crystal  space group  method  result
tetragonal Hf-Mn-Ru compound Hf4Mn3Ru  P4/mmm  r²SCAN  absorption of a small sphere in water (400 to 700 nm) 10 μm²/μm³; absorption of a small sphere in water (700 to 1350 nm) 4.9 μm²/μm³
monoclinic Cs3Rb2KH6 (cesium rubidium potassium hydride)  C2/m  r2SCAN+rVV10  electron density of states mass 1.0 m_e; effective density of conduction states at 300 K 2.7e+19 per cm³; distance to the next conduction band 0.33 eV; hole mass 0.95 m_e; hole density of states mass 1.2 m_e; effective density of valence states at 300 K 3.5e+19 per cm³
tetragonal W2MnFe5B2 (tungsten manganese iron boride)  P4/mbm  r²SCAN  states at Fermi level with spin-orbit coupling 0.65 per eV per atom; cohesive energy with spin-orbit coupling 5.41 eV/atom
monoclinic Sr4AsSe2I  P2/m  HSE  calculated least direct gap 1.22 eV; calculated band gap with spin-orbit coupling 1.19 eV; calculated least direct gap with spin-orbit coupling 1.19 eV